{"formula": "a free-standing (001) film of 3 cation layers cut from tetragonal (P42/nmc) Hf0.5Zr0.5O2", "case": "indexed on a 3.6 × 3.6 × 5.2 Å cell, Hf and Zr in alternate planes, bare", "xc": "r2SCAN+rVV10", "remark": "not checked against measurements; the k-mesh can miss a band edge", "EA (bulk band edge, mean of both faces) [eV]": 3.18}
{"formula": "substrate-free ZrO2 film 6 cation layers thick, cut parallel to the (010) plane of the antipolar Pbca crystal", "case": "Miller indices referred to a 10.1 × 5.3 × 5.1 Å cell, clean surface", "xc": "r2SCAN+rVV10", "remark": "not checked against measurements; the k-mesh can miss a band edge", "EA (bulk band edge, mean of both faces) [eV]": 4.58}
{"formula": "isolated slab of 4 cation layers cleaved from bulk rutile TiO2 (P42/mnm) along the (110) plane", "case": "1 adsorbed H2O per face in a 2×1 cell (38 Å²)", "xc": "HSE06 on r2SCAN+rVV10 geometries", "remark": "not checked against measurements; sensitive to the arrangement of H; the k-mesh can miss a band edge", "EA (bulk band edge, mean of both faces) [eV]": 3.70}
{"formula": "Pca2_1 HfO2 (011) slab in vacuum (8 cation layers)", "case": "polar c axis, 1 O replaced by N on the positive surface and 1 by F on the negative surface per 37 Å² cell", "xc": "HSE06 on r2SCAN+rVV10 geometries", "remark": "not checked against measurements; the k-mesh can miss a band edge", "bulk-based EA of the positively polarized surface [eV]": 0.99, "electron affinity from the bulk CBM at the negative polar surface [eV]": 1.14}
{"formula": "free-standing GeO2(001) (α-PbO2-type parent phase, Pbcn, No. 60, thickness of 5 cation layers)", "case": "Miller indices referred to a 4.3 × 5.3 × 4.8 Å cell, clean surface", "xc": "r2SCAN+rVV10", "remark": "not checked against measurements; the k-mesh can miss a band edge", "EA (bulk band edge, mean of both faces) [eV]": 6.28}
{"formula": "cubic ZnO (100) slab model (rock salt, Fm-3m, 6 cation layers, no substrate)", "case": "pristine surface", "xc": "one-shot HSE06 on r2SCAN+rVV10 orbitals and geometries", "remark": "not checked against measurements; the k-mesh can miss a band edge", "EA (bulk band edge, mean of both faces) [eV]": 3.54}